First-principles data

PET-OMat-S (machine-learned potential) predicts that Bi4SiS4 (Cc, monoclinic) (remark: without LO-TO splitting) has a top zone-centre optical mode of 514 cm^-1.
PET-OMAD-S (machine-learned potential) gives KNaAl2Ge2 (P4mm, tetragonal) (at 8 GPa) (remark: without LO-TO splitting) a top zone-centre optical mode of 361 cm^-1.
PET-OMAD-S (machine-learned potential) predicts that LuCuSSe (C2/m, monoclinic) (remark: without LO-TO splitting) has a top zone-centre optical mode of 297 cm^-1.
PET-MAD-S 1.6 (machine-learned potential) gives Cd3ZnS3Se (P4/mmm, tetragonal) (remark: without LO-TO splitting) a top zone-centre optical mode of 275 cm^-1.
rVV10 gives C4H5BrN2O (P-1, triclinic) (at 1 GPa) (remark: without LO-TO splitting) a top zone-centre optical mode of 3490 cm^-1.
PBEsol predicts that Mg3LiAg2 (P4/mmm) (remark: without LO-TO splitting) has a top zone-centre optical mode of 336 cm^-1.
PBEsol predicts that Na2Se5 (C2/m, monoclinic) (remark: without LO-TO splitting) has a top zone-centre optical mode of 234 cm^-1.
PET-OMat-S (machine-learned potential) predicts that Mn2CrGaO6 (R3) (remark: without LO-TO splitting) has a top zone-centre optical mode of 619 cm^-1.
r2SCAN+D3(BJ) predicts that C28H14Cl2N4 (P-1, triclinic) (+1.5% biaxial strain in the (001) plane) (remark: without LO-TO splitting) has a top zone-centre optical mode of 3203 cm^-1.
SevenNet-l3i5 (machine-learned potential) gives GdNbS4 (C2/c, monoclinic) (remark: without LO-TO splitting) a top zone-centre optical mode of 410 cm^-1.
PBEsol predicts that InAl2Sb3 (Imm2, orthorhombic) (+2.25% shear strain between [010] and [100]) (remark: without LO-TO splitting) has a top zone-centre optical mode of 307 cm^-1.
SevenNet-0 (machine-learned potential) predicts that BaLa2SnO6 (P4/mmm, tetragonal) (remark: without LO-TO splitting) has a top zone-centre optical mode of 489 cm^-1.
PET-OMAD-S+D3(BJ) (machine-learned potential) predicts that chalcopyrite AuInTe2 (remark: without LO-TO splitting) has a top zone-centre optical mode of 173 cm^-1.
PBEsol gives V5MoC4 (P4/m) (remark: without LO-TO splitting) a top zone-centre optical mode of 623 cm^-1.
MACE-MPA-0 (machine-learned potential) gives AgCu2Al (P4/mmm, tetragonal) (remark: without LO-TO splitting) a top zone-centre optical mode of 250 cm^-1.
PET-OMat-S+D3(BJ) (machine-learned potential) gives InGa3Te2Se2 (Cm, monoclinic) (remark: without LO-TO splitting) a top zone-centre optical mode of 270 cm^-1.
optB88-vdW predicts that CdPb3Se4 (I-42m, tetragonal) (remark: without LO-TO splitting) has a top zone-centre optical mode of 152 cm^-1.
PET-OMat-S (machine-learned potential) gives ScPt5In2 (I4/mmm, tetragonal) (remark: without LO-TO splitting) a top zone-centre optical mode of 232 cm^-1.
EAM (force field) gives CoTaMo4 (Cmmm) (remark: without LO-TO splitting) a top zone-centre optical mode of 271 cm^-1.
PBEsol gives YSe (Pm-3m, cubic) (remark: without LO-TO splitting) a top zone-centre optical mode of 142 cm^-1.
PET-MAD-S 1.6 (machine-learned potential) gives LiIn2BiSe2 (I-4m2, tetragonal) (remark: without LO-TO splitting) a top zone-centre optical mode of 329 cm^-1.
rVV10 predicts that C20H8S2 (P21/c) (at 1.5 GPa) (remark: without LO-TO splitting) has a top zone-centre optical mode of 3138 cm^-1.
r2SCAN+D3(BJ) predicts that C10H10Cl4N2Pt (C2/m, monoclinic) (at 6 GPa) (remark: without LO-TO splitting) has a top zone-centre optical mode of 3286 cm^-1.
r²SCAN predicts that Hg3PdGa2Al3 (P-62m) (remark: without LO-TO splitting) has a top zone-centre optical mode of 247 cm^-1.